DFT results

| Compound | System | Theory | Remark | Impurity segregation energy at the most favourable site with respect to a substitutional lattice site in bulk CuAl2 (negative = exothermic) [eV] |
|---|---|---|---|---|
| substitutional Ti on Cu sites at the (112)[1-10] symmetric tilt grain boundary of θ-phase CuAl2 | one solute atom per 0.83 nm² | r2SCAN | not checked against measurements | -1.45 |